Computed values

With LAK on r2SCAN geometries, we obtain for BAs (F-43m) with 3.12% of the As atoms replaced by S (1.1×10²¹ cm⁻³) (neutral dopants in a periodic supercell, undoped r2SCAN lattice parameters, without SOC) (remark: not checked against measurements) a Fermi level position above the CBM of 0.271 eV.

With transition-state theory on r2SCAN+rVV10, we obtain for the reaction Si-O + NH3 → Si-NH2 + H-O of one molecule with one Si-O bond in densified amorphous SiO2 (at one 1.64 Å bond picked for a low transition state, with the attacked Si bonded to 4 O, and the leaving O to 2 Si at an angle of 122° to the bond) (remark: not checked against measurements; the glass is a bond-switching model; no tunnelling or back reaction) a log₁₀ A (pre-exponential factor A in s⁻¹, with zero-point correction, 25 °C) of 14.7, a log₁₀ k (k in s⁻¹, from the reactant complex, 400 °C) of 6.7, a log₁₀ of the pseudo-first-order rate constant per bond in s⁻¹, in equilibrium with gas at 1 bar and 400 °C of 0.8, a log₁₀ A (pre-exponential factor A in s⁻¹, with zero-point correction, 400 °C) of 13.5, a log₁₀ k (k in s⁻¹, from the reactant complex, 900 °C) of 9.3 and a log₁₀ of the pseudo-first-order rate constant per bond in s⁻¹, in equilibrium with gas at 1 bar and 900 °C of 2.7.

Calculations on the gas-phase reaction of In(CH3)3 with (CH3)2NNH2 to form In(CH3N(CH3)NH)(CH3)2 by proton transfer and CH4 elimination with transition-state theory with Eckart tunneling on ωB97M-V//ωB97X-D3(BJ) (remark: this method missed its lab check on rates) yield a decadic logarithm of the reaction rate constant in cm³ per molecule per second at 100 °C in the high-pressure limit of -23.9, a decadic logarithm of the reaction rate constant in cm³ per molecule per second at 200 °C in the high-pressure limit of -22.3, a decadic logarithm of the reaction rate constant in cm³ per molecule per second at 300 °C in the high-pressure limit of -21.1 and a decadic logarithm of the reaction rate constant in cm³ per molecule per second at 400 °C in the high-pressure limit of -20.3.

With r2SCAN+rVV10//rev-vdW-DF2, we obtain for the reaction N2H4* → 2 NH2* on Mo(321) precovered with 2.7 CH2CHCH2 per nm² (1.11 nm² cell) (remark: the same calculation in rev-vdW-DF2 missed its lab check on clean surfaces' barriers; any barrier to entering the layer is left out) an apparent activation barrier, referenced to the gas-phase reactant of -1.29 eV.

Calculations on an In atom (with a share of the trapped electrons; neighbours O at 2.11, 2.12, 2.17 and 2.17 Å; nearest metal In at 2.94 Å; 1.87 Å from the defect) at an O vacancy (charge 0; the missing O was bonded to 2 In and 1 Ga; nearest metals In at 1.3 Å, In at 1.9 Å, Ga at 2.6 Å, Zn at 3.1 Å and In at 3.9 Å) in non-crystalline In–Ga–Zn oxide with [In]:[Ga]:[Zn] = 4:1:1 with r2SCAN ΔSCF (remark: not checked against measurements; a learned potential made the glass) yield an In 3d XPS binding energy shift vs. the mean over In atoms in the defect-free film of -0.38 eV.

With r²SCAN, we obtain for an O atom (bonded to 3 In and 1 Zn; 2.78 Å from the defect) at an O vacancy (charge +2; the missing O was bonded to 5 Zn; nearest metals Zn at 2.0 Å, Zn at 2.1 Å, Zn at 2.1 Å, Zn at 2.5 Å and Zn at 2.5 Å) in In-Zn-O in the amorphous phase (In:Zn at. ratio 1:2) (remark: not checked against measurements; a learned potential made the glass; includes a lasting rearrangement of the glass; without the cell's charged background, about 0.2 eV higher per unit of positive charge; with the core hole its sign may differ) an O 1s binding energy shift in the initial-state approximation, relative to the O mean in the pristine film of 0.20 eV and an initial-state O 1s core-level binding energy shift relative to the same atom in the defect-free structure of -0.04 eV.

Calculations on TiAl in P4/mmm (CuAu-type (L1₀), [110] tension under uniaxial stress) with r²SCAN (remark: past the first instability in r2SCAN) yield a transverse strain along [001] at 7.5% tensile strain of -3.7 %, a transverse strain along [001] at 10% tensile strain of -5.2 %, a transverse strain along [001] at 12.5% tensile strain of -6.8 %, a transverse strain along [001] at 13.9% tensile strain of -7.8 %, a transverse strain along [001] at 15% tensile strain of -8.5 % and a transverse strain along [001] at 15.6% tensile strain of -9.0 %.

Calculations on the band of the Si-H stretch of SiH bonded to two Ge and Si (one mode per cell) at the reacting site before the step Cl* + H* → HCl(g) (at neighbouring atoms of two dimers in one row (Si-Cl and Si-H)) on otherwise clean Si0.25Ge0.75(001)-2×1 (2.5 nm² cell) with rev-vdW-DF2 yield a mean length of the bonds involved in the stretch of 1.503 Å.

Calculations on W substituting for Ru at the Σ3 (111)[1-10] symmetric tilt grain boundary in CsCl-type RuAl (1.62 solute atoms per nm²) with LAK + Landauer transport (remark: the same calculation in r2SCAN missed its lab check on pure metals' clean boundaries; may not be converged) yield a solute contribution to the specific grain boundary resistance of 0.13 fΩ m², an area-specific resistance of 1.66 fΩ m², a mean electron reflection probability of 69.7 % and a G/A (Landauer) of 0.4195 ×10¹⁵ S/m².

Calculations on gaseous GeHF2 (name: difluorogermyl radical) with G0W0@ωB97X-D3(BJ)//ωB97X-D3(BJ) (remark: not checked against measurements) yield a binding energy of occupied level 13 counted down from the HOMO, degenerate levels counted once of 36.8 eV.

Calculations on the yttrium–nitrogen complex (YHf–NO) in HfZrO4 in Pc (ordered alloy, lowest-energy configuration for each charge state) with HSE06 (remark: not checked against measurements) yield an Ω_rel for q = +3 with EF at the valence-band maximum of 14.8 Å³ and a relaxation volume for q = +3, EF at the CBM of 20.1 Å³.

Calculations on In-doped antipolar orthorhombic Pbca HfO2 with 6.25% In on the cation sites and 1.56% charge-compensating O vacancies on the O sites (in-plane cell vectors of the polar phase's (001) plane scaled by 0% biaxial strain, own orientation of lowest energy, one special quasi-random Hf30In2O63 cell) with PBEsol (remark: not checked against measurements) yield a shortest axis of the pseudocubic unit cell of 5.028 Å, an intermediate pseudocubic lattice constant of 5.042 Å and a max(apc, bpc, cpc) of 5.231 Å.

With r²SCAN, we obtain for the (311) facet of C in Fd-3m (slab thickness 18.2 Å, relaxed 1×1 surface cell, interlayer spacing at the cut 0.80 Å, C at a depth of 0.30 Å from the outermost atom) an outward displacement from the ideal bulk position of -0.14 Å, a displacement parallel to the surface from the ideal bulk site of 0.10 Å, a partial charge from Bader analysis of -0.13 e and a closest C–C separation of 1.341 Å.

Calculations on lanthanum on the scandium site (LaSc) in ScAl in Pm-3m (chemical potentials bounded by the elemental phases or spontaneous vacancy formation, competing compounds not considered) with PBEsol on r2SCAN geometries (remark: not checked against measurements; may not be converged with the cell's size) yield a defect formation energy of dissolved La, Sc-rich chemical potentials, bulk La reference of 0.90 eV and a defect formation energy of dissolved La, Al-rich chemical potentials, bulk La reference of -0.04 eV.

With ωB97M-V//ωB97X-D3(BJ), we obtain for the gas-phase ion-pair formation e⁻ + CrCp(CO)2(NO) → CrCp(CO)(NO)⁻ + CO⁺ + e⁻ (remark: not checked against measurements; the double hybrid and the other functionals disagree; spin-contaminated) a thermochemical threshold at 0 K of 14.33 eV.

Calculations on the reaction AlH3(N(CH3)3)* → AlH2(N(CH3)3)* + H* on Ir(111) precovered with 2.5 Me-amd per nm² (1.61 nm² cell, Me-amd: N,N'-dimethylacetamidinate) with optB88-vdW//rev-vdW-DF2 (remark: the same calculation in rev-vdW-DF2 missed its lab check on clean surfaces' barriers; it may split as it lands) yield an activation energy (Ea) relative to the adsorbed reactant state of 0.37 eV.

With PBEsol on r2SCAN geometries, we obtain for Li on Ni's site in amorphous Ni55W45 (mean over sites) (remark: not checked against measurements; a learned potential made the glass; only 1 site gave a value; sites were chosen for an easy hop of the host's atom) a binding energy of the solute–V_Ni pair at neighbouring sites (positive = bound) of -0.36 eV.

With G0W0@ωB97X-D3(BJ)//ωB97X-D3(BJ), we obtain for gaseous TaF4(NH2) (name: amidotetrafluorotantalum) (remark: not checked against measurements) a binding energy of occupied level 13 counted down from the HOMO, degenerate levels counted once of 27.5 eV, a binding energy of occupied level 14 counted down from the HOMO, degenerate levels counted once of 36.2 eV and a binding energy of occupied level 15 counted down from the HOMO, degenerate levels counted once of 36.9 eV.

Calculations on the oxygen–germanium complex (O_{i}–Ge_{Ga}) in β-Ga2O3 (charge 0, spin 1/2, on the Ga site with 4 O at a mean 1.84 Å, about C1 symmetry, nucleus: O with 1 Ge at 1.88 Å, 1 Ga at 1.99 Å and 1 O at 2.00 Å, part of the defect and with the most spin) with HSE06 (remark: this charge is never the stable one) yield a p-orbital spin population in the atom's PAW sphere of 0.523 electrons.

Calculations on the hydrogen–silicon complex (H_{i}–Si_{Ga}) in zinc-blende GaAs in F-43m (spin-1/2 defect with charge +1 in a roughly C_3v configuration) with PBEsol on HSE06 geometries (remark: this charge is never the stable one) yield a net spin magnetization summed over all As sites of 0.61 electrons, a net spin magnetization summed over all Ga sites of 0.14 electrons, a net spin magnetization summed over all H sites of 0.13 electrons and a net spin magnetization summed over all Si sites of 0.12 electrons.

Calculations on an O atom (bonded to 1 Ga and 3 Zn at 1.88 to 2.13 Å) in amorphous Ga-Zn oxide (Ga:Zn = 1:2) (defect-free, quenched sample 3) with LAK on r2SCAN geometries (remark: such values missed their lab check; a learned potential made the glass) yield a ¹⁷O C_Q of -2.90 MHz.

With r²SCAN, we obtain for an O atom (bonded to 2 In, 1 Ga and 1 Zn; 2.57 Å from the defect) at an O vacancy (charge +2; the missing O was bonded to 3 In; nearest metals In at 2.1 Å, In at 2.2 Å, In at 2.4 Å, Ga at 3.2 Å and In at 3.3 Å) in glassy InGaZnO4 (remark: such values missed their lab check; a learned potential made the glass) a ¹⁷O C_Q of -3.42 MHz and a quadrupole asymmetry parameter η of 0.62.

With r²SCAN, we obtain for interstitial carbon (C_{i}) in TiSi2 in Cmcm (remark: not checked against measurements) a formation energy relative to the most stable C site in the extreme Si-rich limit, where a native defect has zero formation energy of 0.59 eV.

Calculations on O2 on Ru(0001) with 2.9 preadsorbed PF3 per nm² (surface cell area 1.02 nm²) with optB88-vdW//rev-vdW-DF2 (remark: the same calculation in rev-vdW-DF2 missed its lab check on clean surfaces; an adsorbed state may be short-lived) yield an adsorption energy E_ads (negative = bound) of -2.29 eV.